With rev-vdW-DF2//r2SCAN+rVV10, we obtain for the reaction H* + H* → H2(g) (recombinative desorption) at two neighbouring top atoms (Ga-H and Ga-H) on H-covered GaN(0001), with one Al atom in the nearest like top site that isn't bonded to the site (three-quarters of the surface atoms H-terminated, A = 1.05 nm² per cell) (remark: r2SCAN+rVV10 missed its lab check on barriers) an activation barrier of 2.39 eV and a ΔE‡_rev (adsorbed products) of 0.33 eV.
With r2SCAN+rVV10, we obtain for the reaction SiH3* + H* → SiH2* + H2(g) (elimination from an adsorbed fragment; the group's H leaves with the other site's H) at two bonded surface atoms (Ge-SiH3 and Ge-H) on otherwise hydrogen-covered germanium (110) surface (surface supercell of 1.36 nm²) (remark: not checked against measurements) an activation barrier of 2.21 eV.